compound & case & method & remark & highest harmonic vibrational frequency of the defect atoms (host fixed) [cm-1] & Bader partial charge on that oxygen [e] \\
\hline
interstitial O in amorphous InGaZnO4 & charge -2, as an oxide ion, with O bonded to Ga at 1.90 Å, Zn at 1.92 Å, Zn at 2.12 Å, Zn at 2.16 Å & r2SCAN & a learned potential made the glass & 587 & -1.29 \\